First-principles data

Al₄GaN₃O₃ (Pmm2, orthorhombic) by r2SCAN => atomic volume 11.5 A^3/atom
Mg₂In₂I₃BrCl₂ (Fmmm, orthorhombic) by HSE06 => atomic volume 32.0 A^3/atom
ScRhNiZn (F-43m) by BLYP => atomic volume 15.2 A^3/atom
NiPt (R3̄m, rhombohedral), +0.75% isotropic strain within the (101̄0) plane by PBEsol => atomic volume 13.1 A^3/atom